Relaxed structures from a DFT study of an O vacancy near the interface of HfSiO4 on Si(001)

They can include metastable forms and reference structures, such as a clean host or a free molecule. Learned potentials proposed many of the starting structures, and made any amorphous part.

A periodic cell (H8Hf38O175Si246, charge +1, net moment 1 μB), relaxed in HSE06:
467
Lattice="10.8885 10.8885 0 -10.8885 10.8885 0 -1.2979 0.0441 32.6726" pbc="T T T"
O 1.188 3.996 0.099
O -1.58 12.294 0.099
O 1.218 14.835 0.103
O 3.597 17.72 0.1
O 3.651 6.814 0.152
O 9.236 12.309 0.165
Si 0.173 5.217 0.538
Si 4.864 5.752 0.459
Si -5.253 10.254 0.455
Si 0.258 16.116 0.475
Si 4.83 16.679 0.451
Si -3.452 8.663 0.64
Si 5.697 10.312 0.638
Si -2.73 13.358 0.595
Si 8.097 13.38 0.646
Si 2.567 7.916 0.69
Si 7.442 8.67 0.713
Si -0.473 11.219 0.673
Si 10.352 11.243 0.717
Si 2.549 18.829 0.729
Si 2.259 2.919 0.752
Si 2.295 13.784 0.777
Si -1.548 15.054 1.726
Si -1.595 4.161 1.783
Si -4.436 6.888 1.806
Si 6.471 6.858 1.822
Si -4.368 12.128 1.752
Si 3.857 4.142 1.907
Si -7.039 9.537 1.858
Si 3.828 9.528 1.868
Si -1.681 9.587 1.876
Si 9.212 9.587 1.935
Si 6.53 12.169 1.888
Si 3.858 15.055 1.921
Si 1.042 1.433 2.055
Si 1.105 6.751 2.055
Si 1.053 12.309 2.062
Si 1.112 17.625 2.069
Si -3.015 5.501 3.119
Si -5.673 13.566 3.146
Si -2.978 16.361 3.102
Si -0.327 8.19 3.23
Si -8.414 10.895 3.233
Si 5.191 13.604 3.206
Si -0.312 2.842 3.321
Si 5.122 8.141 3.288
Si -5.762 8.161 3.291
Si -3.014 10.92 3.28
Si 2.469 10.888 3.251
Si -0.303 13.737 3.3
Si -0.313 19.065 3.251
Si 2.514 5.439 3.374
Si 7.895 10.921 3.352
Si 2.515 16.328 3.396
Si -4.316 14.968 4.5
Si 6.566 14.993 4.537
Si -1.689 6.827 4.571
Si -4.376 9.54 4.618
Si 1.082 9.53 4.583
Si 6.5 9.526 4.632
Si -7.065 12.275 4.573
Si -1.658 12.318 4.609
Si 3.809 12.274 4.597
Si -1.685 17.7 4.575
Si 1.097 20.422 4.583
Si 1.09 4.116 4.683
Si 3.822 6.825 4.707
Si 9.248 12.32 4.659
Si 1.088 14.996 4.688
Si 3.829 17.725 4.709
Si -0.253 0.029 5.946
Si -0.274 10.924 5.928
Si -5.665 16.311 5.943
Si 2.456 2.714 5.974
Si -3.006 2.78 5.983
Si -5.671 5.441 5.966
Si -0.307 5.496 5.965
Si -3.02 8.174 5.969
Si 2.423 8.198 5.994
Si 7.868 8.16 5.97
Si -5.734 10.914 5.961
Si 5.15 10.912 5.971
Si 2.444 13.601 5.992
Si -3.007 13.656 5.964
Si -0.303 16.377 5.971
Si 2.433 19.092 6
Si -1.64 4.125 7.344
Si 1.055 6.839 7.326
Si -7.088 9.565 7.348
Si -1.635 9.554 7.285
Si 3.79 9.56 7.345
Si 1.076 12.246 7.341
Si -9.794 12.251 7.342
Si -4.368 12.28 7.305
Si 6.52 12.281 7.309
Si -7.06 14.98 7.298
Si -1.644 15.003 7.337
Si 3.823 14.983 7.307
Si -4.355 17.682 7.346
Si 1.06 17.727 7.326
Si -1.633 20.435 7.283
Si -4.35 6.808 7.354
Si 2.445 5.462 8.636
Si -3.006 10.901 8.644
Si 7.887 10.9 8.639
Si 2.445 16.353 8.646
Si -0.277 2.741 8.684
Si -2.992 5.463 8.726
Si -5.729 8.181 8.697
Si -0.294 8.203 8.672
Si 5.155 8.174 8.685
Si -8.445 10.908 8.722
Si 2.432 10.905 8.719
Si -5.715 13.634 8.671
Si -0.284 13.626 8.689
Si 5.172 13.635 8.673
Si -2.994 16.343 8.721
Si -0.289 19.089 8.67
Si -1.668 1.369 10.015
Si 1.109 4.111 10.018
Si -7.112 6.815 10.04
Si 3.773 6.811 10.031
Si -4.341 9.544 10.038
Si 6.543 9.544 10.023
Si -7.059 12.287 10.035
Si -1.675 12.257 10.023
Si 3.824 12.286 10.029
Si 1.108 14.995 10.021
Si -1.632 17.737 10.041
Si -4.376 4.092 10.061
Si -1.633 6.851 10.05
Si -9.82 9.527 10.051
Si 1.063 9.526 10.054
Si -4.376 14.978 10.061
Si -3.037 2.695 11.407
Si -5.746 5.466 11.403
Si -0.253 5.481 11.367
Si -8.465 8.166 11.423
Si -3 8.181 11.431
Si 2.418 8.157 11.417
Si -11.205 10.891 11.367
Si -5.7 10.922 11.38
Si -0.324 10.887 11.372
Si 5.183 10.918 11.373
Si -3.037 13.589 11.415
Si -8.397 13.665 11.383
Si 2.495 13.66 11.385
Si -5.748 16.356 11.398
Si -0.25 16.374 11.361
Si -3 19.077 11.411
Si -9.789 12.26 12.622
Si 1.095 12.258 12.619
Si -1.64 15.008 12.649
Si -1.645 4.107 12.651
Si 3.824 9.548 12.695
Si -7.055 9.553 12.706
Si -4.392 17.718 12.745
Si -4.395 6.818 12.766
Si 1.069 6.799 12.813
Si -1.652 9.549 12.803
Si -4.399 12.242 12.834
Si 6.487 12.239 12.828
Si -7.058 15.006 12.815
Si 3.833 15.005 12.82
Si 1.071 17.691 12.81
Si -1.656 20.443 12.786
Si -0.243 2.742 13.917
Si -0.226 13.651 13.91
Si -3.038 5.378 14.042
Si -8.444 10.927 13.99
Si 2.424 10.902 13.984
Si -3.03 16.3 14.028
Si -5.723 8.241 14.13
Si 5.162 8.24 14.113
Si -0.319 19.061 14.148
Si 2.462 5.465 14.189
Si -0.318 8.157 14.167
Si -3.04 10.862 14.196
Si 7.843 10.858 14.191
Si -5.735 13.632 14.226
Si 5.154 13.622 14.23
Si 2.473 16.366 14.19
Si -1.581 1.429 15.285
Si -1.574 12.342 15.26
Si 1.048 4.022 15.393
Si -1.801 6.8 15.425
Si 1.151 9.543 15.412
Si -9.729 9.552 15.378
Si 1.056 14.937 15.398
Si -1.803 17.724 15.422
Si -7.031 6.869 15.538
Si 3.865 6.859 15.517
Si -7.22 12.272 15.486
Si 3.641 12.258 15.458
Si -4.278 14.965 15.544
Si -4.28 4.045 15.581
Si -4.367 9.49 15.661
Si 6.509 9.488 15.651
Si -0.51 5.263 16.573
Si -11.011 11.066 16.574
Si -0.134 11.093 16.572
Si -0.493 16.207 16.57
Si -5.26 5.867 16.691
Si -5.258 16.761 16.685
Si -2.532 2.92 16.819
Si -8.145 8.53 16.817
Si 2.759 8.493 16.823
Si -5.994 10.787 16.801
Si 4.872 10.786 16.772
Si -2.522 13.869 16.758
Si -3.567 7.544 16.856
Si -8.885 13.323 16.863
Si 2.008 13.332 16.851
Si -3.579 18.448 16.868
O -1.518 15.097 17.222
O -1.519 4.153 17.254
O -9.989 12.147 17.335
O 0.894 12.171 17.329
O -7.042 9.648 17.505
O 3.856 9.631 17.544
H -0.917 10.354 17.591
H -0.89 21.21 17.604
O 0.332 6.145 17.654
O 0.318 17.093 17.662
O 5.315 11.762 18.027
O -2.674 1.984 18.134
H -5.637 5.523 18.084
O -5.545 11.707 18.088
O -2.7 12.945 18.058
H -5.651 16.411 18.074
O 2.184 8.111 18.322
O -8.805 8.231 18.288
O 2.403 13.85 18.333
O -8.546 13.862 18.351
O -3.263 7.56 18.467
O -3.317 18.477 18.486
Hf 0.568 7.127 19.285
Hf 0.609 18.056 19.313
Si 4.714 12.005 19.496
O -7.753 11.539 19.6
O 3.127 11.537 19.573
Si -6.118 11.897 19.578
O -0.943 8.543 19.735
Hf 3.188 9.419 19.836
O -11.161 11.312 19.829
O -0.338 11.321 19.794
O -1.003 19.419 19.775
O -1.125 5.848 19.937
Hf -7.717 9.434 19.9
Hf -2.061 12.593 19.895
Hf -1.991 1.663 19.964
Hf -9.376 12.97 19.96
Hf 1.557 13.015 19.971
O -0.979 16.707 20.005
O -0.181 3.198 20.097
O -6.722 7.782 20.103
O 5.075 13.435 20.112
O -0.096 14.104 20.109
O -5.831 13.354 20.187
Hf -2.664 7.304 20.331
O 1.294 9.253 20.295
O -3.417 11.296 20.263
O -6.62 15.962 20.292
O 4.375 16.002 20.262
O 1.983 17.164 20.327
Hf -2.605 18.002 20.275
O -2.599 3.557 20.411
O 1.867 6.244 20.398
O -9.646 9.18 20.366
O 5.263 10.771 20.42
O 7.829 10.888 20.376
O -2.528 14.511 20.414
O 4.065 7.778 20.503
Si -0.225 9.841 20.469
O -5.713 10.558 20.459
Si -0.261 20.696 20.509
Si -1.231 4.356 20.658
Si -1.128 15.22 20.712
Si 3.542 17.308 20.751
Si 3.401 6.307 20.906
Si -6.67 14.502 21.001
Si 4.279 14.57 20.992
O -8.209 14.049 21.081
O 2.743 14.101 21.071
O -3.289 9.015 21.232
Si -4.283 10.379 21.41
Si 6.6 10.645 21.397
O -3.748 16.983 21.541
O -3.832 6.253 21.648
O -9.528 11.83 21.887
O 1.4 11.861 21.854
O -0.596 9.907 22.033
O 3.274 9.853 21.999
O -1.57 12.528 22.049
O -1.533 1.7 22.107
O 6.262 9.242 22.145
O -7.724 9.79 22.061
O -0.699 20.791 22.058
O -1.001 4.722 22.22
O -1.575 7.391 22.245
O -7.236 6.613 22.33
O -0.854 15.52 22.29
O -1.463 18.146 22.28
O 3.493 6.375 22.494
O 6.806 11.849 22.474
O -5.981 14.736 22.48
O 4.977 14.775 22.479
O -5.141 9.265 22.576
O -3.984 11.475 22.62
Si -8.248 11.201 22.727
Si 2.67 11.218 22.701
O -7.102 12.272 22.959
O 3.791 12.304 22.951
Si -1.184 6.069 23.11
Hf 4.203 8.178 23.079
Si -2.879 12.574 23.069
Si 8.051 12.705 23.122
Hf -3.32 18.811 23.101
Hf -3.5 8.054 23.171
Si -1.145 16.835 23.193
Hf -6.732 8.235 23.339
Hf -11.099 11.276 23.309
Hf -0.213 11.328 23.255
O -3.52 14.023 23.298
Hf -4.314 15.904 23.251
O -3.39 3.281 23.435
Hf -4.293 5.112 23.353
O 5.843 6.982 23.6
O 0.23 6.203 23.849
O -5.101 7.024 23.906
O -2.559 6.009 24.018
O -8.793 8.017 24.03
O 1.824 10.866 24.047
O -2.587 16.764 23.985
O 2.303 8.043 24.076
O -9.076 10.907 24.101
Hf -6.368 13.619 24.22
Hf 4.555 13.635 24.201
O 0.102 17.017 24.175
O 8.843 11.885 24.312
O -1.998 11.963 24.317
O 7.943 9.146 24.532
O -3.065 9.216 24.631
O 4.684 9.225 24.685
Si 1.398 6.836 24.755
O -0.336 10.132 24.902
Si 1.363 17.724 24.879
O -5.218 12.268 25.018
O 5.721 12.284 24.964
O -0.263 20.952 24.962
O -5.274 15.326 25.126
O -5.275 4.423 25.165
O -6.916 9.259 25.167
O 2.481 16.601 25.234
O 2.414 5.688 25.254
O 2.994 14.046 25.334
O -7.923 14.037 25.358
Hf 1.553 9.433 25.646
Hf -9.163 9.456 25.732
Hf 8.816 10.323 25.784
Hf -2.099 10.424 25.782
O 0.704 7.679 25.94
Si 2.481 4.418 26.238
Si 2.516 15.317 26.214
O 0.939 18.588 26.178
Si 4.628 9.221 26.293
Si 5.838 11.969 26.527
Si -4.998 12.069 26.586
O 3.142 8.884 26.749
Si -6.366 9.327 26.694
O 4.917 10.711 26.897
O 7.356 11.516 26.919
O -3.451 11.693 26.934
O 1.051 15.214 26.913
O -1.125 1.167 26.955
O 1.03 4.297 26.968
O 5.702 8.185 26.956
O -1.031 12.07 26.964
O -5.257 8.21 27.07
O -5.805 10.781 27.073
Hf -5.22 4.401 27.216
O -9.749 10.634 27.218
O 1.226 10.604 27.235
Hf -5.215 15.389 27.188
O 5.548 13.36 27.271
O -5.341 13.466 27.279
O -1.937 9.261 27.385
O -1.952 20.075 27.399
O -7.742 9.172 27.512
O -7.338 15.535 27.464
O 3.566 15.528 27.46
O -3.303 4.654 27.738
O -3.299 15.643 27.732
Si -10.743 11.664 27.824
Si 0.246 11.665 27.818
O -9.808 12.901 28.392
O 1.148 12.938 28.365
Si 5.754 7.734 28.525
O -5.685 6.164 28.638
Si -5.094 7.682 28.618
O -5.788 17.129 28.62
Hf -2.444 12.036 28.689
Hf 8.338 11.967 28.67
Hf 0.546 4.074 28.8
Hf 0.577 15.032 28.756
O -1.371 3.158 28.905
Si -2.399 8.945 28.889
O -1.339 14.126 28.864
Si -2.452 19.78 28.899
Si -2.316 4.523 29.001
O -3.507 7.749 28.988
Si -2.269 15.514 28.972
O -3.563 18.592 28.969
O -1.02 5.553 29.096
O -7.383 11.748 29.06
O 3.604 11.914 29.076
O -0.95 16.52 29.051
O -11.532 11.198 29.191
O -0.537 11.224 29.201
O 4.89 8.742 29.419
O -2.99 10.315 29.497
O 7.806 10.259 29.48
O -6.013 8.573 29.582
Si -8.615 12.592 29.563
Si 2.311 12.685 29.566
O 5.189 14.706 29.558
O -5.654 14.78 29.552
O 1.594 16.661 29.618
Hf 3.64 5.084 29.702
O 1.502 5.709 29.719
Hf -7.558 9.802 29.69
O -3.745 13.014 29.712
Hf 3.66 15.998 29.707
O -1.033 8.514 29.756
O 7.084 12.94 29.759
O -1.122 19.401 29.819
O -9.297 8.811 29.927
O 1.86 9.063 29.926
Hf 3.537 10.064 29.902
O -8.519 14.209 29.86
O 2.351 14.291 29.879
O -3.232 4.501 30.34
O -3.174 15.463 30.321
Si -4.416 3.364 30.439
Si -4.353 14.32 30.408
Hf 0.147 17.922 30.409
Hf -0.037 6.894 30.464
O -9.342 11.572 30.6
O 1.645 11.656 30.625
Hf -10.726 10.114 30.742
Hf 0.301 10.107 30.695
O 3.962 5.388 31.592
O -7.044 10.279 31.579
O 3.966 16.304 31.598
O 4.035 10.483 31.726
O -0.943 16.979 31.737
O -1.176 6.085 31.792
H -4.334 8.294 31.945
O 0.477 8.317 31.946
O -4.744 14.053 31.943
H 6.517 8.384 31.982
O 6.071 14.027 31.979
O -0.903 10.729 32.097
O -11.935 10.788 32.078
O 0.403 19.319 32.058
H -9.269 13.159 32.3
H 1.698 13.129 32.357

A periodic cell (H8Hf38O175Si246), relaxed in HSE06:
467
Lattice="10.8885 10.8885 0 -10.8885 10.8885 0 -1.2979 0.0441 32.6726" pbc="T T T"
O 1.196 3.94 0.1
O 3.598 6.821 0.098
O 1.193 14.824 0.098
O 3.599 17.708 0.091
O -1.637 12.32 0.163
O 9.252 12.319 0.162
Si 4.827 16.659 0.44
Si 0.244 5.225 0.481
Si 4.825 5.773 0.451
Si -5.262 10.248 0.456
Si 5.629 10.25 0.468
Si 0.245 16.113 0.475
Si -3.46 8.663 0.644
Si 7.429 8.663 0.649
Si -2.779 13.392 0.639
Si 8.109 13.39 0.638
Si 2.551 7.925 0.74
Si -0.536 11.24 0.716
Si 10.352 11.236 0.708
Si 2.552 18.813 0.73
Si 2.276 2.889 0.768
Si 2.275 13.774 0.763
Si -1.565 4.184 1.742
Si -1.564 15.075 1.742
Si -4.439 6.877 1.798
Si 6.449 6.879 1.804
Si -4.401 12.132 1.769
Si 6.49 12.133 1.776
Si 3.845 4.155 1.915
Si -7.044 9.528 1.86
Si 3.845 9.529 1.867
Si -1.703 9.58 1.901
Si 9.187 9.58 1.901
Si 3.846 15.041 1.907
Si 1.041 1.416 2.061
Si 1.105 6.729 2.076
Si 1.042 12.308 2.066
Si 1.106 17.619 2.068
Si -3 5.498 3.099
Si -2.999 16.386 3.099
Si -0.329 8.183 3.234
Si -8.415 10.888 3.239
Si 2.473 10.889 3.243
Si -5.69 13.578 3.158
Si 5.197 13.58 3.158
Si -0.327 19.07 3.231
Si -0.31 2.854 3.3
Si -5.761 8.155 3.287
Si 5.127 8.156 3.293
Si -3.033 10.926 3.291
Si 7.858 10.926 3.294
Si -0.309 13.747 3.301
Si 2.51 5.434 3.397
Si 2.512 16.322 3.389
Si -4.321 14.982 4.5
Si 6.566 14.982 4.501
Si -1.696 6.827 4.571
Si -4.387 9.54 4.623
Si 1.083 9.533 4.577
Si 6.503 9.541 4.626
Si -7.076 12.28 4.58
Si -1.663 12.326 4.608
Si 3.812 12.282 4.581
Si 9.225 12.325 4.612
Si -1.694 17.716 4.569
Si 1.085 20.42 4.575
Si 1.083 4.11 4.691
Si 3.825 6.835 4.707
Si 1.085 15.002 4.689
Si 3.825 17.722 4.702
Si -0.27 0.041 5.92
Si -5.666 5.436 5.946
Si -0.271 10.932 5.921
Si -5.665 16.324 5.946
Si 2.45 2.719 5.984
Si -3.01 2.782 5.962
Si -0.309 5.502 5.965
Si -3.021 8.18 5.969
Si 2.426 8.209 5.993
Si 7.869 8.178 5.969
Si -5.738 10.922 5.963
Si 5.15 10.923 5.965
Si 2.45 13.609 5.984
Si -3.007 13.671 5.96
Si -0.308 16.391 5.962
Si 2.427 19.095 5.99
Si -1.645 4.128 7.334
Si -4.354 6.81 7.345
Si 1.056 6.85 7.323
Si -7.096 9.571 7.34
Si -1.633 9.565 7.28
Si 3.792 9.573 7.343
Si 9.256 9.563 7.28
Si -9.809 12.255 7.334
Si -4.365 12.293 7.299
Si 1.079 12.257 7.335
Si 6.52 12.292 7.303
Si -7.061 14.993 7.298
Si -1.643 15.018 7.331
Si 3.827 14.992 7.3
Si -4.353 17.698 7.344
Si 1.056 17.737 7.321
Si 2.45 5.481 8.636
Si -2.997 10.921 8.639
Si 7.888 10.916 8.639
Si 2.446 16.366 8.637
Si -0.279 2.752 8.68
Si -2.992 5.472 8.719
Si -5.732 8.19 8.686
Si -0.287 8.221 8.668
Si 5.159 8.19 8.685
Si -8.452 10.918 8.713
Si 2.437 10.92 8.717
Si -5.709 13.648 8.665
Si -0.279 13.644 8.681
Si 5.175 13.648 8.671
Si -2.99 16.359 8.717
Si -0.288 19.105 8.668
Si -1.668 1.385 10.018
Si 1.113 4.126 10.009
Si -7.114 6.829 10.034
Si 3.778 6.832 10.036
Si -1.63 6.868 10.037
Si -4.342 9.564 10.02
Si 6.546 9.56 10.025
Si -7.059 12.3 10.021
Si -1.664 12.279 10.021
Si 3.826 12.302 10.031
Si 1.109 15.014 10.016
Si -1.631 17.753 10.041
Si -4.373 4.106 10.06
Si -9.818 9.541 10.051
Si 1.07 9.545 10.056
Si -4.371 14.992 10.057
Si -3.03 2.716 11.412
Si -5.745 5.485 11.397
Si -0.241 5.508 11.353
Si -8.464 8.18 11.422
Si -2.995 8.211 11.408
Si 2.433 8.189 11.425
Si -11.198 10.91 11.367
Si -5.701 10.937 11.371
Si -0.305 10.921 11.374
Si 5.19 10.937 11.376
Si -3.033 13.605 11.414
Si -8.383 13.684 11.371
Si 2.496 13.684 11.382
Si -5.738 16.373 11.394
Si -0.251 16.389 11.363
Si -2.998 19.09 11.415
Si -1.629 4.139 12.638
Si -9.773 12.285 12.61
Si 1.115 12.288 12.639
Si -4.391 6.853 12.74
Si -7.052 9.568 12.702
Si 3.839 9.579 12.716
Si -1.64 15.023 12.656
Si 1.08 6.824 12.806
Si -1.653 9.585 12.781
Si -4.401 12.257 12.829
Si 6.492 12.259 12.832
Si -7.047 15.024 12.81
Si 3.836 15.024 12.817
Si -4.39 17.731 12.753
Si 1.07 17.708 12.811
Si -1.65 20.461 12.784
Si -0.206 2.789 13.899
Si -0.234 13.664 13.925
Si -3.018 5.438 14.008
Si -8.44 10.942 13.985
Si 2.472 10.965 14.016
Si -3.035 16.307 14.039
Si -0.301 8.214 14.134
Si -5.718 8.256 14.126
Si 5.178 8.257 14.128
Si 2.492 5.5 14.181
Si -3.047 10.875 14.193
Si 7.857 10.878 14.189
Si -5.73 13.648 14.23
Si 5.159 13.649 14.233
Si 2.469 16.378 14.187
Si -0.325 19.074 14.153
Si -1.559 1.477 15.24
Si -1.587 12.345 15.272
Si 1.079 4.073 15.392
Si -1.79 6.874 15.385
Si -9.738 9.578 15.374
Si 1.169 9.589 15.382
Si 1.059 14.949 15.402
Si -1.808 17.733 15.433
Si -4.268 4.11 15.527
Si -7.029 6.883 15.527
Si 3.863 6.896 15.538
Si -7.216 12.278 15.487
Si 3.693 12.306 15.538
Si -4.277 14.971 15.568
Si -4.367 9.497 15.669
Si 6.533 9.506 15.66
Si -0.461 5.384 16.531
Si -11.016 11.113 16.559
Si -0.133 11.099 16.568
Si -0.508 16.2 16.566
Si -2.479 3.045 16.714
Si -5.252 5.893 16.683
Si -5.261 16.778 16.697
Si -8.166 8.528 16.805
Si 2.759 8.568 16.817
Si -6.003 10.783 16.812
Si 4.933 10.802 16.836
Si -2.528 13.852 16.798
Si -3.549 7.555 16.869
Si -8.871 13.349 16.856
Si 2.001 13.364 16.885
Si -3.573 18.457 16.899
O -1.493 4.281 17.172
O -1.529 15.095 17.219
O -9.991 12.186 17.327
O 0.867 12.206 17.295
O -7.06 9.64 17.517
O 3.897 9.644 17.48
O 0.323 6.274 17.628
H -0.895 10.358 17.602
H -0.906 21.259 17.581
O 0.266 17.085 17.685
O -2.574 2.154 18.046
H -5.629 5.515 18.067
O 5.475 11.629 18.132
O -5.538 11.684 18.105
O -2.672 12.952 18.117
H -5.649 16.411 18.081
O -8.838 8.198 18.261
O 2.09 8.284 18.279
O -8.501 13.86 18.346
O 2.317 13.909 18.361
O -3.242 7.533 18.482
O -3.297 18.474 18.528
Hf 0.63 7.215 19.299
Hf 0.547 18.065 19.309
O 2.754 11.375 19.6
O -7.733 11.521 19.62
Si -6.094 11.865 19.604
Si 5.743 11.879 19.697
O -0.991 8.573 19.772
O -11.226 11.349 19.817
O -1.053 19.479 19.813
Hf -1.942 1.893 19.897
Hf -7.704 9.387 19.865
Hf 3.171 9.512 19.911
O -0.326 11.308 19.873
O -1.006 5.936 20.017
Hf -2.044 12.615 19.978
Hf 1.552 12.911 19.961
Hf -9.316 12.988 19.967
O -1.163 16.795 20.023
O -0.079 3.278 20.147
O -6.776 7.693 20.052
O 4.159 7.746 20.136
O 7.307 11.719 20.057
O 1.98 6.196 20.226
O -5.796 13.314 20.224
O 5.173 13.303 20.201
O -0.185 14.119 20.154
O 4.311 15.891 20.233
Hf -2.624 7.307 20.346
O -9.655 9.21 20.291
O -3.404 11.29 20.322
O -6.506 15.93 20.258
O 1.909 17.128 20.293
O -2.487 3.747 20.421
O 1.248 9.096 20.419
Hf -2.698 18.192 20.389
Si -0.218 9.817 20.54
O -5.698 10.508 20.465
O 5.259 10.51 20.532
O -2.617 14.523 20.488
Si -0.246 20.75 20.494
Si -1.085 4.46 20.728
Si 3.526 6.37 20.697
Si -1.213 15.262 20.714
Si 3.485 17.213 20.704
Si 4.27 14.435 20.958
Si -6.622 14.503 20.995
O 2.751 13.972 21.082
O -8.163 14.059 21.084
O -3.303 8.978 21.272
Si -4.276 10.353 21.44
O -3.827 6.226 21.644
Si 6.528 10.034 21.62
O -3.892 17.184 21.67
O -9.519 11.825 21.869
O -1.607 1.611 22.038
O -7.751 9.733 22.026
O 1.345 11.841 21.999
O 3.16 9.736 22.122
O -0.638 9.881 22.096
O -1.579 12.521 22.135
O -0.639 20.788 22.052
O -0.855 4.749 22.305
O 3.536 6.49 22.303
O -7.301 6.564 22.279
O -0.966 15.652 22.283
O -1.606 7.346 22.378
O -1.677 18.289 22.367
O -5.984 14.726 22.505
O 4.899 14.735 22.47
O -5.173 9.219 22.599
O 6.918 11.345 22.553
O 5.675 9.094 22.714
Si -8.251 11.151 22.692
O -3.998 11.427 22.675
Si 2.637 11.159 22.772
O -7.088 12.206 22.921
O 3.815 12.197 22.99
Si -2.885 12.518 23.143
Si 7.973 12.486 23.053
Si -1.243 6.021 23.247
Hf -3.565 7.979 23.182
Si -1.265 16.941 23.208
O -3.592 3.04 23.272
Hf -4.348 5.007 23.275
Hf 3.985 8.079 23.346
Hf -6.774 8.16 23.313
Hf -11.094 11.269 23.304
Hf -0.199 11.255 23.341
Hf -3.591 18.777 23.328
O -3.556 13.964 23.399
Hf -4.377 15.856 23.353
O 5.669 6.849 23.942
O -5.175 6.927 23.86
O -2.663 5.83 24.038
O 1.99 7.939 24.042
O -8.82 7.973 24.024
O -9.071 10.868 24.075
O -2.676 16.791 24.051
O 1.835 10.849 24.164
Hf -6.364 13.525 24.207
Hf 4.567 13.566 24.18
O 0.002 17.103 24.163
O -0.03 6.152 24.279
O 8.864 11.839 24.296
O -2.013 11.844 24.376
O -3.063 9.078 24.678
O 7.789 9.106 24.719
Si 1.285 6.777 24.943
Si 1.312 17.698 24.878
O -0.267 20.906 24.94
O -0.262 9.987 24.992
O -5.266 12.165 25.04
O 5.741 12.223 24.975
O -5.251 4.373 25.141
O 2.408 5.636 25.231
O 3.903 9.098 25.198
O -6.936 9.184 25.168
O -5.28 15.211 25.168
O 2.389 16.531 25.207
O -7.912 13.98 25.34
O 3.015 14.003 25.327
Hf -9.16 9.417 25.717
Hf 1.699 9.408 25.767
Hf -2.061 10.277 25.808
Hf 8.842 10.314 25.805
Si 2.505 4.362 26.225
Si 2.514 15.263 26.205
O 0.93 18.561 26.189
O 0.954 7.641 26.264
Si 5.906 11.985 26.54
Si -5.007 11.955 26.597
Si -6.393 9.244 26.698
Si 4.493 9.254 26.701
O -3.474 11.531 26.927
O 7.421 11.54 26.93
O 1.068 15.134 26.944
O -1.083 1.162 26.953
O 1.055 4.253 26.955
O 5.012 10.742 26.98
O -1.089 12.033 26.977
O -5.273 8.139 27.075
O 5.632 8.177 27.096
O -5.857 10.702 27.099
Hf -5.186 4.412 27.185
O -9.703 10.648 27.177
Hf -5.194 15.28 27.232
O 1.156 10.586 27.265
O -5.272 13.354 27.321
O 5.612 13.374 27.275
O -1.93 9.155 27.435
O 3.586 15.502 27.43
O -1.921 20.057 27.415
O -7.767 9.09 27.519
O -7.311 15.474 27.45
O 3.149 9.116 27.569
O -3.274 4.699 27.733
O -3.278 15.59 27.74
Si 0.173 11.639 27.849
Si -10.699 11.655 27.816
O -9.784 12.89 28.411
O 1.11 12.876 28.403
Si -5.115 7.63 28.631
Si 5.774 7.644 28.644
O -5.728 17.024 28.648
O -5.711 6.119 28.651
Hf -2.51 11.964 28.687
Hf 8.389 11.968 28.685
Hf 0.577 4.08 28.798
Hf 0.585 14.961 28.785
O -1.34 3.19 28.888
Si -2.44 8.878 28.93
O -1.336 14.083 28.882
Si -2.429 19.766 28.913
Si -2.261 4.58 28.986
O -3.535 7.673 29.013
Si -2.253 15.471 28.986
O -3.527 18.563 29.006
O -0.94 5.586 29.075
O -7.382 11.718 29.074
O 3.531 11.711 29.069
O -0.934 16.478 29.065
O -11.489 11.168 29.177
O -0.623 11.19 29.22
O -3.071 10.252 29.488
O 7.836 10.252 29.48
O -6.018 8.54 29.59
O 4.883 8.547 29.619
Si -8.606 12.569 29.589
Si 2.299 12.558 29.571
O -5.641 14.697 29.552
O 5.235 14.673 29.554
Hf 3.662 5.032 29.718
O 1.6 5.697 29.658
Hf -7.556 9.768 29.687
Hf 3.328 9.766 29.702
Hf 3.672 15.909 29.704
O 1.602 16.579 29.65
O -1.112 8.495 29.849
O 7.16 12.948 29.787
O -3.728 12.958 29.793
O -1.101 19.377 29.828
O -9.291 8.776 29.931
O -8.499 14.181 29.896
O 2.395 14.172 29.879
O 1.592 8.759 29.952
O -3.183 4.535 30.325
O -3.171 15.431 30.328
Si -4.353 3.382 30.432
Hf 0.16 7.005 30.418
Si -4.344 14.283 30.437
Hf 0.163 17.885 30.407
O -9.336 11.548 30.621
O 1.575 11.526 30.601
Hf -10.717 10.087 30.75
Hf 0.173 10.086 30.761
O 3.958 5.377 31.603
O -7.045 10.255 31.579
O 3.845 10.26 31.593
O 3.959 16.265 31.593
O -0.955 6.09 31.746
O -0.951 16.977 31.739
H -4.329 8.309 31.949
H 6.559 8.309 31.954
O -4.769 14.078 31.972
O 6.117 14.067 31.97
O 0.396 8.412 32.077
O -11.934 10.781 32.069
O -1.032 10.785 32.087
O 0.405 19.3 32.061
H -9.217 13.123 32.34
H 1.663 13.116 32.331
